Calculated properties

Crystal	Symmetry	Case	Functional	E_f [eV/atom]
ordered Sr0.75Ca0.25HBr	P4mm, #99	-	r²SCAN+rVV10	-1.60
AgIn3As2Se2	P-4m2	-	r²SCAN+rVV10	-0.42
yttrium sulfide Y5S7	C2/m, #12	-	r²SCAN	-2.40
NdMnGeH	P4/nmm	-	r²SCAN	-0.74
intermetallic CaNi	R-3m, #166	-	r²SCAN+rVV10	-0.08
GdV0.5Al0.5O3	Pnma, #62	random alloy	r²SCAN+U	-3.44
MnAl0.25Ir0.75	P4/mmm, #123	random alloy	r²SCAN	-0.50
LaV0.75Pd0.25O3	P21/c, #14	random alloy	r²SCAN+U	-3.01